Calculated properties

According to PBEsol, Au substituting for Ni (6-fold site) in HfNiAl in P-62m (1 in 9) has a substitution energy of 0.68 eV.
At the HSE06 level, Cd substituting for Au in Sr2AuGe3 in Fmmm (1 in 4) shows a substitution energy of 1.22 eV.
According to rVV10, Br substituting for Te (site 1 of 3) in In4SSe2Te3 in Cm (1 in 9) has a substitution energy of -1.50 eV.
At the HSE06 level, In substituting for Zn in CdZnS2 in I-4m2 (1 in 8) (remark: doubtful: it includes the strain energy of another functional's geometry) shows a substitution energy of 1.56 eV.
At the r²SCAN level, a Si-for-As substitution (SiAs) in In3AsSSe2 in Pmn21 (1 out of 4) shows a substitution energy of 1.68 eV.
At the r2SCAN+rVV10 level, Ge substituting for Al in CuAlSSe in I212121 (1 in 8) shows a substitution energy of 2.92 eV.
According to PBEsol, Bi substituting for Te (next to 2 Ba, 1 Ca and 3 Sr) in BaSr2CaTe4 in P2/m (1 in 16) has a substitution energy of 2.72 eV.
At the HSE06 level, a Ga-for-As substitution (GaAs) in Y6MnAs2 in P31m (1 out of 6) (remark: doubtful: it includes the strain energy of another functional's geometry) shows a substitution energy of 1.57 eV.
At the r2SCAN+D3(BJ) level, an Ag-for-Mg substitution (AgMg) (next to 3 Mg, 1 Pd and 3 Rh) in Mg6Rh2Pd in P-3m1 (1 out of 24) shows a substitution energy of 0.53 eV.
At the HSE06 level, an As-for-Pd substitution (AsPd) in pyrite-type PdN2 in Pa-3 (1 out of 16) (remark: doubtful: it includes the strain energy of another functional's geometry) shows a substitution energy of 2.67 eV.
According to r²SCAN, a Pt-for-Al substitution (PtAl) in purple gold (AuAl2) (1 out of 16) has a substitution energy of 0.84 eV.
At the MACE-MPA-0 (machine-learned potential) level, an Y-for-La substitution (YLa) in LaScB2O6 in R-3 (1 out of 4) shows a substitution energy of 0.25 eV.